Computed values

Formula, System, Method, Remark, Result
amorphous SiO2 with 4.1 OH per nm², "reaction [C2F3O2]* + HfCl4 → Cl* + [C2F3O2]HfCl3 at a full inhibitor layer of CF3COOH (bound by CF3COOH + OH* → C2O2F3* + H2O; 3.4 per nm²), 1.45 nm² cell", HSE06-D3(BJ)//r²SCAN+rVV10, not checked against measurements; an unconfirmed saddle; one patch of a glass that a learned potential made; the slab has a lower form, transition-state energy (relative to the separated reactants) 0.70 eV; activation barrier (from the adsorbed state) 1.35 eV
bare Ru(0001) surface, "reaction Hf(NMe2)4 → C8H23HfN4* + H* (by C-H scission; Hf(NMe2)4 = tetrakis(dimethylamido)hafnium) at a full inhibitor layer of 1-hexyne (bound by BuCCH → C6H9* + ½ H2; 6.3 per nm²), less one molecule per cell,, 1.57 nm² cell", rev-vdW-DF2//r²SCAN+rVV10, "not checked against measurements; from a constrained structure, not a true saddle", "transition-state energy (relative to the separated reactants) 3.83 eV; activation barrier (from the adsorbed state) 4.35 eV; shift of the transition-state energy by the inhibitor (inhibited less uninhibited surface, each at its best site) 6.67 eV"
amorphous Si3N4 with 4.3 NH2 and 4.3 NH per nm², "reaction Mo(CO)6 → Mo(CO)5* + CO at a full inhibitor layer of benzenethiol (bound by PhSH + NH2* → C6H5S* + NH3; 3.4 per nm²), less one molecule per cell,, 1.16 nm² cell", r²SCAN+rVV10, not checked against measurements; an unconfirmed saddle; its edge-sharing tetrahedra may be unusually reactive; one patch of a glass that a learned potential made; the slab has a lower form, "transition-state energy (relative to the separated reactants) 0.88 eV; activation barrier (from the adsorbed state) 1.37 eV; shift of the transition-state energy by the inhibitor (inhibited less uninhibited surface, each at its best site) 0.34 eV"
bare W(110) surface, "reaction [C4H10O3P]H* + Hf(NEtMe)4 → [C4H10O3P]Hf(NEtMe)3* + HNEtMe (Hf(NEtMe)4 = tetrakis(ethylmethylamido)hafnium) at a full inhibitor layer of butylphosphonic acid (bound by BuPO3H2 → PC4H10O3* + ½ H2; 5.4 per nm²), less one molecule per cell,, 1.48 nm² cell", optB88-vdW//r²SCAN+rVV10, not checked against measurements; a higher saddle may lie on the way; an unconfirmed saddle; the reference layer relaxed to a lower form, transition-state energy (relative to the separated reactants) 0.05 eV; activation barrier (from the adsorbed state) 1.02 eV